First-principles data

Compound, System, Theory, Remark, "ΔE_B(C 1s) with C bonded to 2 H, C and Al in gas-phase AlEt3 as zero [eV]", "Initial-state part of the C 1s shift (relative to C bonded to 2 H, C and Al in gaseous AlEt3) [eV]", "Final-state (screening) part of the C 1s shift (relative to C bonded to 2 H, C and Al in gaseous AlEt3) [eV]"
amorphous SiO₂ with 4.1 Si-CH₃ groups/nm², "C atom (in C2H5; bonded to 2 H and C, and to Si of the surface) of reacted AlEt3 (split into C4H10Al (on O) and C2H5 (on Si)), areal coverage of 0.69 per square nanometer", r²SCAN ΔSCF on r²SCAN+rVV10 geometries, "not checked against measurements; one small patch, and a learned potential made the glass; other products may be lower", 0.05, 0.77, -0.72